| compound | symmetry | case | method | density of states within about 0.4 eV of the Fermi energy [states/eV per atom] | spin polarisation near the Fermi level [%] | total spin magnetic moment of the cell [Bohr magnetons] | maximum local spin moment [Bohr magnetons] |
|---|---|---|---|---|---|---|---|
| Ni3Al5 | C2/m | Fe substituting for Ni (site 2 of 2), 16.7% Fe | PBE | 0.486 | -17.55 | 1.859 | 1.901 |